crystal, case, method, remark, approximate partial volume of Br [Å³], max. host atom displacement (C moves most) [Å]
additional Br atom in a-Ti37Al27C36, "in one cell, at the most stable site, with nearby atoms Al 2.51, Ti 2.62, Ti 2.66, Ti 2.74 Å away", DFT (r2SCAN), "a most stable site has a host atom moved to another place, and a lower one may have been missed; a learned potential made the glass", 28.3, 3.47